Calculated properties

[r²SCAN-D4//PBE0-D3(BJ)] gas-phase reaction Mo(NH2)6 → Mo(NH2)5 + NH2 (remark: not checked against measurements): bond dissociation enthalpy at 298 K = 167.0 kJ/mol